Simulation summary

Compound; Space group; Case; Functional; Result
Ga8PAs7; I-42m; In substituting for Ga (next to 3 As and 1 P), 1 in 16; r2SCAN meta-GGA; substitutional energy 0.33 eV
Pt2Ni3CuAl6; No. 8; gold incorporated on the platinum sublattice (Au_{Pt}) (next to 8 Al, 1 Cu, 4 Ni and 1 Pt), 1 of 6 replaced; optB88-vdW; density of states within about 0.4 eV of the Fermi energy 0.290 states/eV per atom
In3Se4; No. 166; -; BEEF-vdW; E_f -0.49 eV per atom
Zr2NiCu; No. 11; -; r²SCAN+rVV10+SOC; density of states within about 0.2 eV of the Fermi energy 0.699 states/eV per atom